{"formula": "YCo4Ga8", "sg": "I4/mmm", "case": "neutral Ga vacancy (14-fold site), 26-atom cell, from the pure elements", "xc": "LDA", "remark": "doubtful: it includes the strain energy of another functional's geometry", "energy of formation [eV]": 1.34}